4H-SiC, Nb incorporated on the Si sublattice, 4H structure, k site of the Si sublattice, defect charge -1, 2 unpaired spins, 1E20 defects/cm3, scattering by free electrons and holes omitted, mean over crystal directions; r2SCAN + T-matrix and Boltzmann transport (remark: this method missed its lab check on dopants that give free carriers; the defect's scattering is probably a little low; leaves out scattering by the defect's spin or reorientation; rough, as its electronic state depends on the k-points); lattice thermal conductivity at 300 K with a boundary scattering length of 20 nm 24.9 W/m·K; lattice thermal conductivity at 300 K with a boundary scattering length of 100 nm 51.2 W/m·K; lattice thermal conductivity at 300 K with a boundary scattering length of 1000 nm 81.7 W/m·K
the second intermediate in the aqueous cleavage of the In-As bond of In(OH)2(H2O)-AsH2 (a cluster model of InAs) by HF, 2 further explicit waters, etchant at 1 mol/L, a path on which the metal first binds the new group; at this point: with the bond whole and a new group other than water on the metal; B3LYP-D4/C-PCM; In–As(leaving group) distance 2.802 Å; d(In–F) of the new bond 2.102 Å; entering group–reaction centre–leaving group bond angle 95 °
post-reactive complex for RhCl₃ + Ga(CH₃)₃ → Rh(CH₃)Cl₂ + Ga(CH₃)₂Cl (ligand exchange, gas phase), total electron spin 0; r2SCAN-D4//ωB97X-D3(BJ) (remark: not checked against measurements; a ground state's spin is unsure); enthalpy minus the summed enthalpies of the isolated reactants, all at 298 K -309.8 kJ/mol
monoclinic ZrO₂, Sc-Nb pair (Sc_Zr–Nb_Zr), q = 0; r2SCAN meta-GGA (remark: such values missed their lab check); initial-state O 1s core-level binding energy shift relative to the pristine crystal for an atom 3.0 Å from the defect center 0.15 eV; initial-state O 1s core-level binding energy shift relative to the pristine crystal for an atom 3.2 Å from the defect center 0.32 eV; initial-state O 1s core-level binding energy shift relative to the pristine crystal for an atom 3.6 Å from the defect center 0.31 eV; initial-state O 1s core-level binding energy shift relative to the pristine crystal for an atom 3.8 Å from the defect center -0.22 eV; initial-state O 1s core-level binding energy shift relative to the pristine crystal for an atom 4.0 Å from the defect center -0.23 eV; initial-state O 1s core-level binding energy shift relative to the pristine crystal for an atom 4.1 Å from the defect center 0.01 eV
amorphous oxide with a metal composition of In:Ga:Zn = 3:1:1, O atom (neighbours Zn at 1.93 Å (which has 4 O), In at 2.10 Å (5 O), In at 2.18 Å (6 O), In at 2.22 Å (6 O)), quenched structure 5, no defects; r2SCAN ΔSCF (remark: not checked against measurements; a learned potential made the glass); O 1s core-level binding energy shift relative to the O average in the defect-free film 0.24 eV
cubic C (Fd3̄m), O-Al pair (O_C–Al_C), charge -2, spin 1/2, about C1 symmetry, nucleus: O with 1 C at 1.29 Å and 1 Al at 1.64 Å, part of the defect, 1.88 Å from the atom with the most spin; HSE06 hybrid DFT; p contribution to the site's PAW-sphere spin magnetisation 0.073 electrons
GaN, vacancy-Mn pair (V_N–Mn_Ga), charge +3, spin 2, about Cs symmetry, nucleus: Ga with 4 N at 1.92 to 1.99 Å, 3.13 Å from the atom with the most spin, mean of 2 alike; PBEsol on HSE06 geometries; spin-up minus spin-down electron count in the atom's Voronoi cell 0.004 electrons
Cu(111) clean surface, reaction Ti(NMe2)3* → Ti(NMe2)2* + NMe2* (further dissociation; following Ti(NMe2)4 → Ti(NMe2)3* + NMe2*; the grafted Ti is bonded to three Cu of the surface), 0.88 nm² surface cell; r2SCAN+rVV10 (remark: a structure isn't fully relaxed; the saddle may be that of another motion); net Bader charge of the reacting Cu atom at the saddle point 0.15 e; net Bader charge of the reacting Ti atom at the saddle point 1.76 e; net Bader charge of the reacting N atom at the saddle point -1.10 e
a single Pd adatom at a close-packed step of V(110); r2SCAN+rVV10 (remark: this method missed its lab check on metal adatoms); adatom adsorption energy at the lower step edge, referenced to the isolated atom (negative if bound) -5.498 eV
hydroxylated α-quartz SiO₂(0001) with 9.7 geminal silanols per nm², etch step (*O)SiF3 + HF(g) + NH3(g) → *OH + NH3(g) + SiF4(g) (HF breaking the last Si-O back bond, with NH3 as the proton's relay; once the site has reacted with 1 HF), 1.44 nm² surface cell; RPBE//r2SCAN+rVV10 (remark: r2SCAN+rVV10 missed its lab check on barriers; a barrierless path may exist; a lower path may exist); forward activation energy, relative to the initial state (IS) 1.30 eV; transition-state energy relative to the separated reactants 0.58 eV; reverse barrier from the adsorbed products 1.57 eV; overall energy barrier, desorption included (largest energy rise from any state to any later state) 1.30 eV
•N≡Ga3 dangling bond with an added F, near the interface of Al₂SiO₅ on GaN(0001), 1.2 Å inside GaN from interface 2, Al₂SiO₅/GaN on the (0001̄) N face; HSE06 hybrid DFT (remark: one site in one model; the site was built around H, so may be tight; a lower structure may be missing; the passivant doesn't stay bonded at the defect; the defect moves or rebonds away from this site; its depth differs with its charge; not checked against measurements); passivation reaction energy relative to F₂ molecules, with the Fermi level at GaN midgap (negative if exothermic) -2.57 eV; passivation ΔE (exothermic negative) for reaction with HF giving off 1/2 H₂, Fermi level at gap center of GaN 0.33 eV
amorphous oxide with a metal composition of In:Ga:Zn = 1:3:6, O atom (bonded to 1 In and 3 Zn; 3.18 Å from the defect) at interstitial H (charge -1; as a hydroxyl; nearest metals Zn at 2.3 Å, Zn at 2.3 Å, Zn at 2.6 Å, Zn at 2.7 Å and In at 2.8 Å); r2SCAN meta-GGA (remark: such values missed their lab check; a learned potential made the glass; metals trap two of the electrons, and in HSE06 such forms are almost never as stable as charge +1); ¹⁷O QCC (C_Q) 2.21 MHz; asymmetry parameter of the nuclear quadrupole interaction 0.73